Simulation summary

According to DFT-r2SCAN, Hf12N7Zr [R-3, no. 148] has a mean Bader charge (Hf) of 1.02 e, a mean Bader charge (Zr) of 1.94 e and a mean Bader charge (N) of -2.02 e.